{"formula": "IrSi", "sg": "Pnma", "case": "Br trapped at a vacancy of Ir, Br next to 6 Si and 1 Ir", "xc": "r²SCAN", "q_Bader(Br) [e]": -0.62, "Br Bader volume [Å^3]": 19.1}